At the optB88-vdW level, Sr6Te2S3Se (C2) (remark: doubtful: it includes the strain energy of another functional's geometry) shows a ΔH_mix relative to Sr₆S₅Se (C2/m) and Sr₆Te₅Se (C2/m) of 38.51 meV atom⁻¹.